r2SCAN+rVV10 predicts that Sr6Sb2AsS [P21/c] has a ΔE_f of -1.41 eV/atom.

r2SCAN gives intermetallic TiTa3 [Fm-3m] a shear elastic modulus of 44.3 GPa, an E-modulus of 122 GPa, a transverse contraction ratio of 0.38, a density ρ of 13.7 g cm⁻³, an inverse volume compressibility of 168 GPa and a universal anisotropy of 0.29.

r2SCAN gives intermetallic Mg18Al11 [Cm] a C44 of 38.0 GPa, a C55 of 21.5 GPa, a C66 of 20.4 GPa, a C15 of -1.6 GPa, a C25 of -1.1 GPa and a C35 of 1.6 GPa.

r2SCAN+rVV10 gives Tl3LaNp2Se6 (thallium lanthanum neptunium selenide) [C2/m] a calculated direct gap E_g^dir of 1.37 eV and a calculated E_gap with SO coupling of 0.92 eV.

r2SCAN gives FeCoP2 (iron cobalt phosphide) [Pmn21] a plasma energy of 3.13 eV, an rms band velocity at the Fermi level of 4.16 ×10⁵ m/s, an interconnect figure of merit ρλ of 21.3 ×10⁻¹⁶ Ω m², a minimum plasma energy ħω_p of 2.41 eV, a max. plasma freq. of 3.87 eV and a ρλ product along the best axis of 12.7 ×10⁻¹⁶ Ω m².

r2SCAN+rVV10 shifted to the HSE06 gap predicts that C16H10N4O8Zn2 [P21/c] has a refractive index at 589 nm in a direction 32° from the a axis of 1.53, a refractive index along the b axis at 589 nm of 1.89 and a refractive index n for 589 nm light polarised at 45° to the c axis of 2.05.

r2SCAN+U+rVV10 predicts that CoRbSbCl6 [P312] has an E_above_hull of 55 meV atom⁻¹, a density ρ of 2.91 g cm⁻³ and a DFT+SOC formation energy of -1.269 eV/atom.

r2SCAN+rVV10 predicts that RbKPdSe2 (rubidium potassium palladium selenide) [Imm2] has an electron effective mass along a of 0.38 mₑ, an electron m* (∥ b) of 0.52 mₑ and an electron effective mass along c of 12 mₑ.

r2SCAN predicts that NpFeCoP2 (neptunium iron cobalt phosphide) [I-4m2] has a calculated E_gap with SO coupling of 0.00 eV.

r2SCAN+U+rVV10 shifted to the HSE06 gap predicts that VO(HPO4)·2H2O [P21/c] has a refractive index in the long-wavelength limit of 1.71, an ε_∞ of 2.91, a 589 nm refractive index of 1.73, a birefringence Δn at long wavelengths of 0.213, a 589 nm birefringence of 0.235 and a reciprocal dispersive power of 39.

r2SCAN predicts that Y2BiO2 (yttrium bismuth oxide) [I4/mmm] has a reflectivity (450 nm) of 16 %, a reflectivity (550 nm) of 40 %, a reflectivity (633 nm) of 65 % and a reflectivity (650 nm) of 66 %.

r2SCAN gives Na6InF12 (sodium indium fluoride) [R-3] a spacing between the uppermost valence band and the next one of like spin of 0.00 eV and an energy spacing ΔE between the α- and β-spin valence-band tops of 0.01 eV.

r2SCAN gives AlPuO3 (aluminum plutonium oxide) [Pm-3m] an E_above_hull of 23 meV atom⁻¹, an E_coh of 6.48 eV/atom, a density ρ of 10.09 g cm⁻³ and a DFT+SOC formation energy of -3.378 eV/atom.

r2SCAN+rVV10 shifted to the HSE06 gap predicts that Ba2Ag2Se3 (barium silver selenide) [C2/m] has a calculated E_onset − E_g of 0.14 eV, a threshold energy for direct absorption of 10 per micrometer of 3.06 eV, an α_direct at λ = 589 nm of 0.59 per μm and an ideal PCE at 0.5 μm absorber thickness (direct transitions only) of 18.3 %.

r2SCAN+rVV10 gives CeRb2I4Cl2 [C2/m] a hole eff. mass (b direction) of 0.77 mₑ, a hole effective mass at 6° from the a* axis of 5.5 mₑ and a hole eff. mass (6° from c) of 13 mₑ.

r2SCAN gives intermetallic Y4Mg5Co2 [P2/m] a maximum local spin magnetic moment μ_spin within a sphere of 1.32 μ_B.

r2SCAN gives intermetallic Na4AuSn [Fmmm] an absorption cross section per unit volume of a small sphere in water from 400 to 700 nm of 22 μm²/μm³ and an absorption cross section per unit volume of a small sphere in water from 700 to 1350 nm of 11 μm²/μm³.

r2SCAN predicts that TaPdP2 [Pnma] has a V/N of 15.0 A^3/atom.

r2SCAN gives Ni15AlSn4 [P4/mmm] a N(E_F) of 0.52 per eV per atom.

r2SCAN+U gives LiPb2NiO6 [P1] a magnetic moment per atom of 0.10 μB per atom.

r2SCAN+rVV10 gives C24H38Si2 [P-1] a m_e* (8° from [011]) of 2.1 mₑ, a m_e* (16° from [01−1]) of 18 mₑ and an effective mass of conduction electrons along a direction inclined 15° to the reciprocal lattice vector a* of 27 mₑ.

r2SCAN+rVV10 shifted to the HSE06 gap gives C7H9NO2S [P1] a n(589 nm, E nearly ⊥ ac) of 1.68, a refractive index at 589 nm in a direction 6° from the a axis of 1.74 and a refractive index n for 589 nm light polarised at 8° to the c axis of 1.89.

r2SCAN predicts that intermetallic CaMg4Ag5 [P4/mmm] has a ρλ figure of merit along the worst transport axis of 12.6 ×10⁻¹⁶ Ω m².

r2SCAN+rVV10 predicts that BiGe4Te5 [Immm] has a C44 of 0.8 GPa, a C55 of 40.2 GPa and a C66 of 14.0 GPa.